Calculated properties

Calculations on cubic MgCa3O (space group Pm-3m) with DFT-PBEsol (remark: without LO-TO splitting) yield an ω_max(Γ) of 254 cm⁻¹.